Computed values

[PBEsol] lithium magnesium indium oxide (LiMg6InO8) [No. 123]: calculated minimum direct band gap = 2.625 eV